Simulation summary

| Crystal | Symmetry | Case | Theory | Theoretical band-gap energy [eV] |
|---|---|---|---|---|
| InAl2N3 | P63mc | no spin | DFT-r2SCAN | 1.72 |